compound  space group  case  theory  remark  result
α-gallium mononitride  -  cadmium–fluorine complex (Cd_Ga–F_i)  HSE06  Cd_Ga–F_i(+1) can rearrange into a lower defect; Cd_Ga–F_i can rearrange into a lower defect  (+1/0) CTL above the VBM 0.24 eV; (+1/0) CTL below the CBM 2.96 eV
NaAlGe (100) surface  P4/nmm  half a layer of NaAlGe termination above NaAlGe  r2SCAN  -  specific surface energy 0.65 J/m^2
MgHgZn2Se4 (001) surface  I-42m  half a layer of Zn termination above 2 Se  r2SCAN+rVV10  -  specific surface energy 0.63 J/m^2
LuV2O6 (011) surface  P-1  O termination above O, O and V  r2SCAN+U  -  magnetic moment within the atomic spheres of the uppermost V atoms 0.01 μ_B
LaYRu2Ga2  P-3m1  -  r2SCAN  -  ΔEf -0.49 eV/atom
huntite-type yttrium aluminium borate  -  aluminum-on-yttrium antisite (AlY)  r2SCAN with HSE06 band edges  -  (0/-1) CTL above the VBM 6.12 eV; (0/-1) CTL below the CBM 1.24 eV; (-1/-2) CTL above the VBM 6.75 eV; (-1/-2) CTL below the CBM 0.62 eV
NaCl-type terbium monoantimonide (100) surface  -  TbSb termination above TbSb  r2SCAN+rVV10  -  shift of the outer Tb atoms toward the vacuum, relative to the slab midplane -0.11 Å; shift of the outer Sb atoms toward the vacuum, relative to the slab midplane 0.10 Å
AlCr5Se8  F-43m  (100) surface, ending in half a plane of Cr over 2 Se  r2SCAN  -  average surface formation energy 0.54 J/m^2; average tensile surface stress (τ11 + τ22)/2 1.1 N/m
Ba3SrNb2O9 (0001) surface  P-3m1  half a layer of Sr termination above BaO3  r2SCAN  -  directionally averaged tensile surface stress 0.2 N/m
magnesium metasilicate ilmenite  -  phosphorus atom occupying a silicon lattice site (PSi), under the most favorable growth conditions for the defect  r2SCAN with HSE06 band edges  -  energy of defect formation with the Fermi level at the gap centre 1.73 eV
Mg4Nb2O9  P-3c1  dysprosium atom occupying a magnesium lattice site (DyMg), 4d position, fractional coordinates 1/3, 2/3, 0.31  HSE06  further charges may be stable; 4f levels left out  (+1/0) CTL above the VBM 4.56 eV; (+1/0) CTL below the CBM 0.71 eV
barium tetragermanate  P321  hydrogen interstitial (H_i), under the most favorable growth conditions for the defect  r2SCAN with HSE06 band edges  The perfect crystal gains by a distortion that a defect or a carrier set off in another calculation, so it is probably unstable at 0 K, and these numbers are for the undistorted form  energy of defect formation with the Fermi level at the gap centre 0.23 eV
perovskite YGaO3  Pnma  oxygen vacancy (VO), defect on 8d at 0.2, 0.55, 0.7, under the growth conditions where it forms most easily  r2SCAN with HSE06 band edges  further charges may be stable  energy of defect formation with the Fermi level at the gap centre 1.00 eV
LaV0.25Cr0.75O3  Pnma  random alloy  r2SCAN+U  -  average magnitude of the local Cr spin moment (atomic spheres) 2.36 μ_B; average magnitude of the local V spin moment (atomic spheres) 1.45 μ_B
BaY2Si2O7F2  P-1  P on Si's site, site 2i at 0.37 0.75 0.57, in the growth that favours it most  r2SCAN with HSE06 band edges  -  E_f(q = +1, EF = E_VBM) -3.27 eV; E_f(q = -1, EF = E_VBM) 7.48 eV; E_f(q = -2, EF = E_VBM) 13.34 eV; E_f(q = -3, EF = E_VBM) 19.15 eV
Ag2SiSe3  P2_1/c  arsenic atom occupying a selenium lattice site (AsSe), at (0.34, 0.18, 0.02) on a 4e lattice site  HSE06  -  (0/-1) CTL above the VBM 0.68 eV; (0/-1) CTL below the CBM 1.00 eV
mullite-type Bi2Al4O9  -  interstitial bismuth (Bi_i)  r2SCAN with HSE06 band edges  further charges may be stable  (+3/+2) CTL above the VBM 2.35 eV; (+3/+2) CTL below the CBM 1.74 eV; (+2/+1) CTL above the VBM 2.78 eV; (+2/+1) CTL below the CBM 1.32 eV
delafossite AgScO2  R-3m  oxygen vacancy (VO)  r2SCAN with HSE06 band edges  further charges may be stable  number of singly occupied orbitals in the +2 charge state 0.00; number of singly occupied orbitals in the +1 charge state 1; number of singly occupied orbitals in the 0 charge state 0.00
BaZnGe  P63/mmc  (10-11) surface, ending in Ba over Zn and, on the other side, ending in Zn over Ge  r2SCAN  -  average surface formation energy 0.80 J/m^2; average tensile surface stress (τ11 + τ22)/2 0.3 N/m
Ag0.5Cu1.5CdSiS4  Pmn21  random alloy  r2SCAN  -  energy of mixing 7.6 meV per atom; regular-solution interaction parameter 0.162 eV per shared site; density 4.37 g cm⁻³; relative volume deviation from Vegard's law -0.2 %
Al2V4O9 (100) surface  C2/c  Al2O3 termination above O, from the bulk band edges  HSE06  -  electron affinity 4.53 eV
Cu2CdSnTeSe3  Cm  Mn on Sn's site, in the growth that favours it most  r2SCAN+rVV10 with HSE06 band edges  further charges may be stable  E_f(q = -1, EF = E_VBM) 1.44 eV; E_f(q = -2, EF = E_VBM) 1.90 eV
EuIrAl4Si2 (102) surface  P4/mmm  Al termination above Si  r2SCAN  -  specific surface energy 1.09 J/m^2
monoclinic HfO2  P21/c  Nb on Hf's site next to S on O's site  HSE06  Nb_Hf–S_O(+7) may not be converged; S_O(+8) may not be converged; a level of Nb_Hf–S_O may be missing  pairing energy (energy released on pairing) for Fermi level at the host's own trapped hole's level -2.02 eV